Calculated properties

Task: estimate the MACE-MPA-0+D3(BJ) (machine-learned potential) result for silver-site manganese in Ag₂HgSnSe₂Te₂ (space group C2, #5) (1 in 8).
Answer: substitution energy -0.31 eV

Q: What does DFT (r2SCAN) give for silicon-site zinc in CsCl-type CoSi (space group Pm3̄m, #221) (1 in 16) (remark: doubtful)?
A: The substitution energy is -0.63 eV.